## TlAuSb (space group Pna2_1, orthorhombic), r2SCAN structure, axes c < a < b
PBEsol results
remark: without dispersion, so weakly bound layers or chains may lie too far apart
ρ₀λ product along a (constant mean free path approximation): 82.7 ×10⁻¹⁶ Ω m²
ρ₀λ product along b (constant mean free path approximation): 37.2 ×10⁻¹⁶ Ω m²
resistivity–mean free path product for transport along c, constant-λ approximation: 68.4 ×10⁻¹⁶ Ω m²
ρ_0λ from the directionally averaged conductivity in the constant-mean-free-path approximation: 56.0 ×10⁻¹⁶ Ω m²